First-principles data

TiTaS₄ (C2/m, No. 12); r2SCAN+rVV10; ρλ along the worst axis 150 ×10⁻¹⁶ Ω m²
Ca₂Al₂Ge₃ (C2/m, No. 12); r2SCAN; ρλ along the worst axis 61.3 ×10⁻¹⁶ Ω m²
Zn₉GaAl₂ (P4/mmm, No. 123); r2SCAN; ρλ along the worst axis 7.43 ×10⁻¹⁶ Ω m²
LaIn2S4 (Cmcm); r2SCAN; ρλ along the worst axis 324 ×10⁻¹⁶ Ω m²
Ni₃Pt₂Au (P4/mmm, No. 123); r2SCAN; ρλ along the worst axis 9.84 ×10⁻¹⁶ Ω m²; transport spin polarisation 42 %
Sc3TiFe8 (R3m); r2SCAN; ρλ along the worst axis 25.8 ×10⁻¹⁶ Ω m²; transport spin polarisation 65 %
MoZn₁₃ (C2/m, No. 12); r2SCAN; ρλ along the worst axis 34.0 ×10⁻¹⁶ Ω m²
Ni15RhZn4 (P4/mmm); r2SCAN; ρλ along the worst axis 20.0 ×10⁻¹⁶ Ω m²; transport spin polarisation 36 %
ScIr4Ge2 (P42/mnm); r2SCAN; ρλ along the worst axis 24.3 ×10⁻¹⁶ Ω m²
CuGa12Al6 (R-3); r2SCAN; ρλ along the worst axis 14.0 ×10⁻¹⁶ Ω m²
Sr₃FeGe₂O₉ (P3̄m1, No. 164); r2SCAN+U; ρλ along the worst axis 104 ×10⁻¹⁶ Ω m²; transport spin polarisation 73 %
La3Pd5Si (Imma); r2SCAN; ρλ along the worst axis 35.2 ×10⁻¹⁶ Ω m²